DFT results

DFT-HSE06 gives Ge4SSeTe2 in R3m, #160 (at 4.5 GPa) a calculated E_gap of 0.43 eV.

AM05 predicts that ordered Mg0.8Zn0.2Te in R3m, #160 has a volume of 32.7 A^3/atom.

DFT-HSE06 gives HfNbV2C4 in P2/m, #10 (on the lattice of HfNbTi2C4) a N(E) within ~0.2 eV of EF of 0.378 states/eV per atom.

DFT-PBEsol gives Pt6CdAg3 in Pm, #6 a calculated density of 17.05 g/cm3, a mean NN distance of 2.777 angstrom, a lattice parameter along the a axis of 4.805 angstrom, a unit-cell edge length b of 2.791 angstrom, a cell parameter along the c axis of 11.78 angstrom and a conventional unit-cell parameter β of 97.66 deg.